At the DFT-HSE06 level, an interstitial carbon atom (Cᵢ) in α-quartz silicon dioxide [P3₂21, no. 154] (net spin 0 μB at charge +2 and 1 μB at charge +1) (remark: the same atoms are lower as another defect; one charge is never the lowest (negative U); the carrier changes its orbital on the way; one vibration describes it poorly; such barriers missed their lab check, and real ones can be far lower) shows a classical capture barrier from the configuration-coordinate curves (hole capture at charge +1) of 0.26 eV and a Marcus capture barrier (hole capture at charge +1) of 0.00 eV. At the DFT-HSE06 level, a ruthenium dopant on a gallium site (Ru(Ga)) in zinc-blende gallium(III) arsenide [F4̄3m, no. 216] (net spin 0 μB at charge +1 and 1 μB at charge 0) (remark: from an extrapolated curve; such barriers missed their lab check, and real ones can be far lower) shows a classical capture barrier from the configuration-coordinate curves (electron capture at charge +1) of 0.47 eV. According to HISS, a rhenium dopant on a gallium site (Re(Ga)) in IGZO [P2/m, no. 10] (with its cations ordered, net spin 0 μB at charge +4 and 1 μB at charge +3) (remark: an unsure charge correction; the carrier changes its orbital on the way; from an extrapolated curve; such barriers missed their lab check, and real ones can be far lower) has a classical capture barrier from the configuration-coordinate curves (electron capture at charge +4) of 1.02 eV. At the DFT-r2SCAN level, a vacancy of C in 4H-SiC [P63mc] (on the quasi-cubic site of C, net spin 0 μB at charge +2 and 1 μB at charge +1) (remark: from an extrapolated curve; such barriers missed their lab check, and real ones can be far lower) shows a classical capture barrier from the configuration-coordinate curves (electron capture at charge +2) of 0.51 eV. According to DD-r2SCAN, an interstitial fluorine atom (Fᵢ) in m-hafnia (net spin 2 μB at charge +1 and 1 μB at charge 0, in a metastable form at charge 0) (remark: the same atoms are lower as another defect; the host also self-traps holes; from an extrapolated curve; such barriers missed their lab check, and real ones can be far lower) has a classical capture barrier from the configuration-coordinate curves (hole capture at charge 0) of 0.02 eV and a Marcus capture barrier (hole capture at charge 0) of 0.03 eV. According to DD-r2SCAN, substitutional thallium (Tl(Si)) in diamond cubic silicon [Fd3̄m, no. 227] (net spin 1 μB at charge 0 and 0 μB at charge -1) (remark: from an extrapolated curve; such barriers missed their lab check, and real ones can be far lower) has a classical capture barrier from the configuration-coordinate curves (electron capture at charge 0) of 0.99 eV and a classical capture barrier from the configuration-coordinate curves (hole capture at charge -1) of 0.25 eV. At the DFT-r2SCAN level, an interstitial titanium atom (Tiᵢ) in beta-silicon nitride (net spin 2 μB at charge 0 and 1 μB at charge -1, in a metastable form at charge 0) (remark: one charge is never the lowest (negative U); from an extrapolated curve; such barriers missed their lab check, and real ones can be far lower) shows a classical capture barrier from the configuration-coordinate curves (hole capture at charge -1) of 1.83 eV. According to DFT-HSE06, a rhodium dopant on a gallium site (Rh(Ga)) in wurtzite gallium(III) nitride (net spin 0 μB at charge +2 and 1 μB at charge +1) (remark: from an extrapolated curve; such barriers missed their lab check, and real ones can be far lower) has a classical capture barrier from the configuration-coordinate curves (electron capture at charge +2) of 1.12 eV. According to DD-r2SCAN, substitutional ruthenium (Ru(C)) in cubic diamond (carbon) (net spin 0 μB at charge 0 and 1 μB at charge -1) (remark: from an extrapolated curve; such barriers missed their lab check, and real ones can be far lower) has a classical capture barrier from the configuration-coordinate curves (electron capture at charge 0) of 0.07 eV. According to DFT-HSE06, a vacancy of O next to interstitial H in beta-Ga2O3 [C2/m] (on the O site with 3 Ga neighbours at a mean 1.91 Å, net spin 1 μB at charge +2 and 0 μB at charge +1, in a metastable form at charge +1) (remark: one charge is never the lowest (negative U); the pair isn't bound at some charges; the host also self-traps holes; such barriers missed their lab check, and real ones can be far lower) has a classical capture barrier from the configuration-coordinate curves (hole capture at charge +1) of 0.16 eV and a Marcus capture barrier (hole capture at charge +1) of 0.16 eV. According to DFT-HSE06, a rhodium dopant on a zirconium site (Rh(Zr)) in m-zirconium dioxide (net spin 1 μB at charge -4 and 0 μB at charge -5, in a metastable form at charge -5) (remark: one charge is never the lowest (negative U); it has rearranged away from the named sites; a lower electronic state was found; one vibration describes it poorly; such barriers missed their lab check, and real ones can be far lower) has a classical capture barrier from the configuration-coordinate curves (electron capture at charge -4) of 0.41 eV and a Marcus capture barrier (electron capture at charge -4) of 0.27 eV. According to DFT-HSE06, Pt on Ga's site in CuAu-I ordered InGaAs2 [P-4m2] (net spin 1 μB at charge 0 and 0 μB at charge -1) (remark: such barriers missed their lab check, and real ones can be far lower) has a classical capture barrier from the configuration-coordinate curves (electron capture at charge 0) of 0.00 eV, a Marcus capture barrier (electron capture at charge 0) of 0.00 eV and a Marcus capture barrier (hole capture at charge -1) of 0.18 eV. According to DFT-r2SCAN, a mercury dopant on an aluminum site (Hg(Al)) in wurtzite aluminum nitride (net spin 1 μB at charge 0 and 0 μB at charge -1) (remark: from an extrapolated curve; such barriers missed their lab check, and real ones can be far lower) has a classical capture barrier from the configuration-coordinate curves (hole capture at charge -1) of 0.09 eV. According to DFT-HSE06, a zinc dopant on a silicon site (Zn(Si)) in sinoite (disilicon dinitride oxide) (net spin 3 μB at charge +1 and 2 μB at charge 0, in a metastable form at charge 0) (remark: the spin is unsure; such barriers missed their lab check, and real ones can be far lower) has a classical capture barrier from the configuration-coordinate curves (hole capture at charge 0) of 0.02 eV and a Marcus capture barrier (hole capture at charge 0) of 0.02 eV.